| crystal | symmetry | case | method | result | experiment |
|---|---|---|---|---|---|
| CoNiRu | I4mm | - | MACE-MPA-0 (machine-learned potential) | Hill-averaged shear modulus GH 120.9 GPa; Hill-averaged Young's modulus 308.0 GPa; elastic stiffness constant C11 387.8 GPa; elastic stiffness constant C12 123.3 GPa; elastic stiffness constant C13 170.2 GPa; elastic stiffness constant C33 340.3 GPa | - |
| LiNbO2S | Cc | - | PBEsol | mean atomic volume 13 Å³ per atom | - |
| O2Ti | Fd-3m | (001) plane strained biaxially by +1.5% | PBE | calculated band gap 3.4 eV | unstrained O2Ti (anatase, I41/amd): band gap 3.2 eV |
| AlBNP | P3m1 | at a pressure of 5 GPa | PET-OMAD-S+D3(BJ) (machine-learned potential) | bulk elastic modulus 192 GPa | - |